DFT results

Cl substituting for one Mo atom at a depth of 2.1 Å in Mo(110) was studied in RPBE on rescaled rev-vdW-DF2 geometries (remark: the same calculation in rev-vdW-DF2 missed its lab check on pure metals), where its energy to replace one molybdenum atom with chlorine, referred to gaseous HCl less half a molecule of H2 and to solid molybdenum equals 4.29 eV and its segregation energy E_seg with respect to the same type of site at a depth of 4.4 Å (negative if this site is favoured) equals 0.05 eV.

Within DFT-PBEsol, S solute at the Σ3 (111)[1-10] STGB in fcc Ir (area per solute atom of 0.77 nm²) (remark: only its sign in r2SCAN was checked against measurements) is found to have an effect of solute on work of separation, per solute atom, Rice-Wang (positive = cohesion-enhancing, negative = embrittling), ground-state solute site on either fracture surface of -4.60 eV.